Task: estimate the r2SCAN+U result for Fe₂TlOF₅ (Immm).
Answer: volume per atom 14.1 A^3/atom

Task: estimate the r²SCAN result for CsKCu4S4 (Cmmm).
Answer: volume per atom 20.5 A^3/atom

Task: estimate the r²SCAN result for strontium palladium arsenide (SrPd₅As₃) (Cmcm).
Answer: volume per atom 18.5 A^3/atom

Task: estimate the r²SCAN result for TiFe4B8 (Immm).
Answer: volume per atom 8.1 A^3/atom